Calculated properties

When Cd<sub>8</sub>S<sub>2</sub>O<sub>3</sub>SeTe<sub>2</sub> (Pmm2) is calculated with PBEsol (remark: doubtful: the cell and its end members may not have kept one structure), the excess enthalpy over a mechanical mixture of Pmm2 Cd<sub>8</sub>S<sub>5</sub>SeTe<sub>2</sub> and Pmm2 Cd<sub>8</sub>O<sub>5</sub>SeTe<sub>2</sub> is 34.92 meV atom⁻¹.